Simulation summary

At the r²SCAN level, an O atom (bonded to 1 In, 2 Ga and 1 Zn; 3.30 Å from the defect) at an O vacancy holding two H (charge 0; as two H on metals; the missing O was bonded to 1 In and 3 Zn; nearest metals Zn at 1.9 Å, In at 2.0 Å, Zn at 2.1 Å, Zn at 2.9 Å and Zn at 3.1 Å) in low-density a-InGaZnO4 (ρ = 4.75 g/cm³) (remark: such values missed their lab check; a learned potential made the glass; the sign means little, as η is near 1) shows a quadrupole coupling C_Q of ¹⁷O of -3.40 MHz and a field-gradient asymmetry η of 0.93.